DFT results

ωB97X-D3(BJ) gives the gas-phase ligand exchange Rh(acac)(cod) + AlI3 → Rh(cod)I + Al(acac)I2 (acac: acetylacetonate, cod: 1,5-cyclooctadiene) a S(products) − S(reactants) at 298 K and 1 bar of 17.3 J/(mol K) and a zero-point energy correction to the reaction enthalpy of 0.2 kJ mol⁻¹.